First-principles data

* NH$_2$ adsorbed on Mo(321) with an F precoverage of 10.8 nm⁻², 1.11 nm² surface supercell: rev-vdW-DF2 shortest N–Mo bond length between adsorbate and surface 2.10 Å, max. N-H bond length (adsorbate) 1.03 Å